DFT results

At the GGA-PBEsol level, a substitutional W impurity at the Ti site (W<sub>Ti</sub>) in G-phase Ti<sub>6</sub>Co<sub>7</sub>Al<sub>16</sub> (substitution level 1/6) shows an a-axis length of 11.63 angstrom, a mean distance between the dopant and its 16 nearest neighbours of 2.910 angstrom and a relative change in volume per atom of -0.806 %.